V-Mo compound V2Mo5 [C2/m, #12], (100) face, t_film = 9.6 Å; hybrid DFT (HSE06); density of states N(E) averaged over approximately EF ± 0.2 eV 0.659 states/eV per atom
ordered In0.5Al0.5P0.25As0.75 [P3m1, #156]; hybrid DFT (HSE06); E_f -0.47 eV per atom